Calculated properties

## HfTi₃As₂P₂ [P3m1], (112̄0) facet, d_slab = 8.9 Å
HSE06 results
remark: doubtful: it includes the strain energy of another functional's geometry
specific surface energy: 1.75 J/m²

## RuO₂ [P4₂/mnm], (110) facet, d_slab = 12.6 Å
HSEsol results
remark: doubtful: it includes the strain energy of another functional's geometry
specific surface energy: 1.80 J/m²

## Zr5NbC5 [C2/m], (100) surface, 9.8 Å film
r²SCAN results
specific surface energy: 3.61 J/m²

## Ti₄AuIn₃ [P4/mmm], (110) facet, d_slab = 8.3 Å
HSE06 results
remark: doubtful: it includes the strain energy of another functional's geometry
specific surface energy: 1.45 J/m²

## AgSnBi [I4mm], (100) facet, d_slab = 8.4 Å
r²SCAN+D3(BJ)-ATM results
specific surface energy: 0.58 J/m²

## KMnTe₂ [I4̄m2], (100) facet, d_slab = 4.3 Å
PBEsol results
specific surface energy: 0.38 J/m²

## CsPdBr₃ [C2/m], (010) facet, d_slab = 21.4 Å
mBEEF results
remark: doubtful: it includes the strain energy of another functional's geometry
specific surface energy: 0.08 J/m²

## BaAuSbSe₃ [P2₁/m], (010) facet, d_slab = 4.1 Å
r²SCAN+SOC results
remark: doubtful: it includes the strain energy of another functional's geometry
specific surface energy: 0.26 J/m²